Computed values

| Formula | System | Functional | Remark | Result |
|---|---|---|---|---|
| conversion of aqueous [Sc(HSO4)(H2O)6]²⁺ to [Sc(SO4)(H2O)5]⁺ and H⁺ accompanied by loss of one H2O | ligand, in any protonation state: sulfate | PBE0-D3(BJ)/SMD//B3LYP-D4 with 12 explicit outer waters | the same calculation in ωB97M-V/SMD missed its lab check; the method's mean absolute error on like measurements is 2.2 log units | pKa at 25 °C -5.6 |
| the aqueous equilibrium [La(C2O4)(H2O)7]⁺ ⇌ [La(C2O4)(OH)(H2O)5] + H2O + H⁺ | ligand, in any protonation state: oxalate | LC-ωPBE-D3(BJ)/SMD//B3LYP-D4 with no outer waters and a literature proton hydration energy | the same calculation in ωB97M-V/SMD missed its lab check; the method's mean absolute error on like measurements is 4.1 log units | pKa at 25 °C 14.8 |
| aqueous-phase process [Mn(C2H3O2)(H2O)4]⁺ + H2O → [Mn(C2H3O2)(OH)(H2O)4] + H⁺ | ligand, in any protonation state: acetate | ωB97M-V/SMD//B3LYP-D4 with 12 explicit outer waters | this method missed its lab check; the method's mean absolute error on like measurements is 1.6 log units; a structure keeps a stray imaginary mode | pKa at 25 °C 7.4; standard Gibbs energy of reaction at 25 °C 42.3 kJ/mol |
| dissociation of [Fe(C6H5O7)(H2O)3]⁻ into [Fe(C6H5O7)(OH)(H2O)2]²⁻ and H⁺ in water | ligand, in any protonation state: citrate | r²SCAN-D4/SMD//B3LYP-D4 with no outer waters and a literature proton hydration energy | the same calculation in ωB97M-V/SMD missed its lab check; the method's mean absolute error on like measurements is 4.0 log units | pKa at 25 °C 11.0 |
| reaction [Ca(HSO4)(H2O)7]⁺(aq) ⇌ [Ca(SO4)(H2O)7](aq) + H⁺(aq) | ligand, in any protonation state: sulfate | r²SCAN-D4/SMD//B3LYP-D4 with 12 explicit outer waters | the same calculation in ωB97M-V/SMD missed its lab check; the method's mean absolute error on like measurements is 2.6 log units | pKa at 25 °C -0.5 |
| addition of H2O to aqueous [Sr(C6H4O2)(H2O)6] with loss of H⁺ to form [Sr(C6H4O2)(OH)(H2O)6]⁻ | ligand, in any protonation state: catecholate | ωB97M-V/SMD//B3LYP-D4 with no outer waters and a literature proton hydration energy | this method missed its lab check; the method's mean absolute error on like measurements is 4.1 log units | pKa at 25 °C 16.3; standard Gibbs energy of reaction at 25 °C 93.3 kJ/mol |
| the aqueous equilibrium [Mg(C6H5O2)(H2O)4]⁺ ⇌ [Mg(C6H4O2)(H2O)4] + H⁺ | ligand, in any protonation state: catecholate | ωB97M-V/SMD//B3LYP-D4 with 12 explicit outer waters | this method missed its lab check; the method's mean absolute error on like measurements is 1.6 log units | pKa at 25 °C 7.1; standard Gibbs energy of reaction at 25 °C 40.6 kJ/mol |
| deprotonation of [Sn(C2H4NO2)(OH)3(H2O)] to [Sn(C2H4NO2)(OH)4]⁻ and H⁺ in aqueous solution | ligand, in any protonation state: glycinate | ωB97M-V/SMD//B3LYP-D4 with 12 explicit outer waters plus a DLPNO-CCSD(T) correction found without them | the same calculation in ωB97M-V/SMD missed its lab check; the method's mean absolute error on like measurements is 1.9 log units | pKa at 25 °C 4.4 |
| aqueous deprotonation with ligand loss [Hg(C2H5NO2)(OH)(H2O)]⁺ → [Hg(C2H4NO2)(OH)] + H2O + H⁺ | ligand, in any protonation state: glycinate | ωB97M-V/SMD//B3LYP-D4 with 12 explicit outer waters | this method missed its lab check; the method's mean absolute error on like measurements is 1.6 log units | pKa at 25 °C 2.8; standard Gibbs energy of reaction at 25 °C 16.2 kJ/mol |
| the aqueous equilibrium [LaCl2(H2O)7]⁺ ⇌ [LaCl2(OH)(H2O)4] + 2 H2O + H⁺ | - | PBE0-D3(BJ)/SMD//B3LYP-D4 with 12 explicit outer waters | the same calculation in ωB97M-V/SMD missed its lab check; the method's mean absolute error on like measurements is 2.2 log units; a species often fell apart among outer waters | pKa at 25 °C 6.4 |
| the aqueous equilibrium [Hf(C6H4O2)(H2O)6]²⁺ ⇌ [Hf(C6H4O2)(OH)(H2O)4]⁺ + H2O + H⁺ | ligand, in any protonation state: catecholate | ωB97M-V/SMD//B3LYP-D4 with 12 explicit outer waters | this method missed its lab check; the method's mean absolute error on like measurements is 1.6 log units | pKa at 25 °C 2.3; standard Gibbs energy of reaction at 25 °C 13.0 kJ/mol |
| acid ionization of [CeF3(H2O)4] to [CeF3(OH)(H2O)2]⁻ and H⁺ with loss of H2O in aqueous solution | - | ωB97M-V/C-PCM//B3LYP-D4 with no outer waters and a literature proton hydration energy | the same calculation in ωB97M-V/SMD missed its lab check | pKa at 25 °C 12.6 |
| reaction [Cr(C2H6O7P2)(H2O)4]⁺(aq) ⇌ [Cr(C2H5O7P2)(H2O)4](aq) + H⁺(aq) | ligand, in any protonation state: 1-hydroxyethane-1,1-diphosphonate | PBE0-D3(BJ)/SMD//B3LYP-D4 with 12 explicit outer waters | the same calculation in ωB97M-V/SMD missed its lab check; the method's mean absolute error on like measurements is 2.2 log units | pKa at 25 °C 4.4 |
| the aqueous equilibrium [Sn(C2H8NO)(OH)(H2O)2]²⁺ ⇌ [Sn(C2H7NO)(OH)(H2O)]⁺ + H2O + H⁺ | ligand, in any protonation state: ethanolamine | PBE0-D3(BJ)/SMD//B3LYP-D4 with 12 explicit outer waters | the same calculation in ωB97M-V/SMD missed its lab check; the method's mean absolute error on like measurements is 2.2 log units | pKa at 25 °C 4.2 |
| the aqueous equilibrium [Sn(C2H3O2)(OH)3(H2O)2] ⇌ [Sn(C2H3O2)(OH)4(H2O)]⁻ + H⁺ | ligand, in any protonation state: acetate | DLPNO-CCSD(T)/CBS//B3LYP-D4 plus ωB97M-V/SMD solvation with no outer waters and a literature proton hydration energy | the same calculation in ωB97M-V/SMD missed its lab check; the method's mean absolute error on like measurements is 4.4 log units | pKa at 25 °C 4.1 |
| the aqueous equilibrium [Fe(C4H4O6)(H2O)3] + 2 H2O ⇌ [Fe(C4H4O6)(OH)(H2O)4]⁻ + H⁺ | ligand, in any protonation state: L-tartrate | ωB97M-V/SMD//B3LYP-D4 with 12 explicit outer waters | this method missed its lab check; the method's mean absolute error on like measurements is 1.6 log units | pKa at 25 °C 9.8; standard Gibbs energy of reaction at 25 °C 56.0 kJ/mol |